First-principles data

| crystal | case | theory | remark | weakening of adsorption relative to the clean surface (positive if weaker) [eV] |
|---|---|---|---|---|
| CH3OH adsorbed on Ru(10-15) precovered with 0.6 cymene per nm² | 1.69 nm² cell, cymene: p-cymene | RPBE//rev-vdW-DF2 | the same calculation in rev-vdW-DF2 missed its lab check on clean surfaces; the search may have missed a lower arrangement of the layer; the clean surface's cell may differ in width | 0.11 |